{"formula": "B at the coincidence interface of Ir(111) with Ti(0001)", "case": "one solute atom per 1.02 nm², matched at 16:13 surface cells, rotated by 13.9°, Ti strained by 2.7% and 2.7%", "xc": "DFT-r2SCAN", "remark": "not checked against measurements; an idealized interface, with no sites tried inside the Ti; the interface's composition is only metastable; the conductor would break within itself first", "free-surface segregation energy from an interstitial site in bulk Ir (negative if bound) (solute on the Ir fracture surface) [eV]": -1.37}
{"formula": "carbon at the coincidence interface joining Ir(111) to bcc Ta(110)", "case": "one solute atom per 0.77 nm², matched at 6:5 surface cells, rotated by 19.5°, Ta strained by 0.8% and -1.3%", "xc": "DFT-r2SCAN", "remark": "not checked against measurements; an idealized interface, with no sites tried inside the Ta; the conductor would break within itself first", "free-surface segregation energy from an interstitial site in bulk Ir (negative if bound) (solute on the Ta fracture surface) [eV]": -4.02}
{"formula": "N solute at the Σ5(210)[001] STGB in fcc Ir", "case": "one solute atom per 0.83 nm²", "xc": "DFT-r2SCAN", "remark": "not checked against measurements; the fracture surfaces are metastable", "free-surface segregation energy from an interstitial site in bulk Ir (negative if bound) (solute at its most stable site on either fracture surface) [eV]": -3.41}